Simulation summary

C2 Fe2 Li1 Na5 O14 P2 (space group #6); r²SCAN+U; 2p-projected electron count per O site in the occupied bands: 5.0; occupied O 2p band center relative to the valence band maximum: -4.47 eV
Ag3Au4In2 (space group C2/m); r²SCAN; 5p-projected electron count per In site in the occupied bands: 2.5; barycentre of the filled part of the In 5p band referenced to the Fermi energy: -3.85 eV
TiNi12 (space group I4/mmm); r²SCAN; volume scaling exponent of the magnetic moment: 1.57; bulk modulus: 204 GPa
B2 Ru5 Si1 Ti2 (space group #127), Ru-99 Mossbauer data; r²SCAN; mean isomer shift δ with respect to metallic ruthenium: -0.19 mm/s
HfTi5Ru6 (space group Immm); r²SCAN; ħω_p: 3.71 eV; r.m.s. Fermi speed: 6.23 ×10⁵ m/s; electrical resistivity times electron MFP: 24.2 ×10⁻¹⁶ Ω m²; ħω_p,min: 3.56 eV; maximum plasma frequency: 3.82 eV; product of resistivity and electron mean free path along the most favourable axis: 23.2 ×10⁻¹⁶ Ω m²
Fe2 Si1 (space group #189); r²SCAN; magnetic moment: 1.43 μB per atom
Cs1 H2 O4 P1 (space group #14); r²SCAN shifted to the HSE06 gap; direct absorption onset at α = 1 μm⁻¹: 8.25 eV; calculated offset of the absorption onset above the band gap: 1.19 eV; direct absorption onset at α = 10 μm⁻¹: 9.00 eV; α at 589 nm (direct transitions only): 0.00 per μm; photovoltaic efficiency limit of a 0.5 μm film from direct optical transitions: 0.0 %
Co3 Mg2 Sn1 (space group #166); r²SCAN; magnetic polarization J: 0.61 T; Fermi-level spin polarization: 9 %
Sc1 Si4 Ti1 Zr4 (space group #83); r²SCAN; 3d-projected electron count per Sc site in the occupied bands: 1.8; barycentre of the filled part of the Sc 3d band referenced to the Fermi energy: -1.38 eV; 4d-projected electron count per Zr site in the occupied bands: 3.2; barycentre of the filled part of the Zr 4d band referenced to the Fermi energy: -1.98 eV; 3d-projected electron count per Ti site in the occupied bands: 2.8; barycentre of the filled part of the Ti 3d band referenced to the Fermi energy: -1.19 eV
Ba2 Cu1 N1 Rh1 (space group #123); r²SCAN+rVV10; mean atomic volume: 24.2 A^3/atom
Na5NiO2S (space group P4/mmm); r²SCAN; O quadrupolar coupling magnitude: 2.56 MHz; highest O NQR frequency: 0.762 MHz; electric field gradient V$_{zz}$ at S: -0.38 ×10²¹ V/m²; asymmetry parameter of the electric field gradient at S: 0.54; S quadrupolar coupling magnitude: 0.633 MHz; highest S NQR frequency: 0.332 MHz
Be1 S4 Zn3 (space group #121); r²SCAN; ratio of bulk modulus to shear modulus: 1.96; longitudinal sound velocity: 6.04 km/s; transverse acoustic velocity: 3.33 km/s; average sound velocity: 3.71 km/s; Θ$_{D}$: 420 K; glass limit of κ$_{lat}$: 1.0 W/mK
CsSn2Br5 (space group I4/mcm); r²SCAN+rVV10 shifted to the HSE06 gap; RI at 589 nm (polarization ⊥ c): 2.35; n (E ∥ c, λ = 589 nm): 2.21
LaYMgIn (space group F-43m); r²SCAN; bulk modulus K: 49 GPa
Mn1 Pu2 Te6 Tl3 (space group #12); r²SCAN+rVV10; magnetic polarization J: 0.41 T; Fermi-level spin polarization: 84 %
Pt1 Rh6 W1 (space group #12); HSE06; calculated energy band gap: 0.00 eV